Q: What does r2SCAN meta-GGA give for Mg4Pt4ZnIn3 (P-43m)?
A: The incompressibility is 91 GPa.

Q: What does DFT (PBEsol) give for Ta2Nb5N7 (P-6m2)?
A: The incompressibility is 344 GPa.

Q: What does MACE-MPA-0 (machine-learned potential) give for SnIn4Ni15 (#123)?
A: The incompressibility is 155 GPa.

Task: estimate the PET-OMat-S (machine-learned potential) result for InFe2Hf3 (#123).
Answer: incompressibility 116 GPa

Task: estimate the MACE-MPA-0 (machine-learned potential) result for NiRh5Ir4 (#123).
Answer: incompressibility 334 GPa

Task: estimate the SevenNet-0 (machine-learned potential) result for Al3Sc2SiGe (#8).
Answer: incompressibility 87 GPa

Q: What does DFT (PBEsol) give for RbMgBi (P4/nmm)?
A: The incompressibility is 20 GPa.

Task: estimate the r2SCAN meta-GGA result for Si2S3O (#5).
Answer: incompressibility 33 GPa